Simulation summary

Compound  System  Theory  Remark  Infrared intensity I_⊥ (per cell, field perpendicular to the surface plane) [km/mol]
amorphous SiO2 surface model (OH coverage = 4.1 nm⁻²)  band of the N-C stretch of CH3 bonded to N (mixed with the C-C stretch of CH3 bonded to C; one mode per cell) at the reacting site after the step (O)2Hf(NEtMe)2* + H2O → (O)2Hf(NEtMe)(OH)* + HNEtMe (earlier: Hf(NEtMe)4 binds at O-H and loses NEtMe as HNEtMe, then the grafted group loses NEtMe as HNEtMe to another O-H), slab model with a cell area of 1.5 nm²  GGA-PBEsol  not checked against measurements; one small patch, and a learned potential made the glass; the product may have lower forms  4.7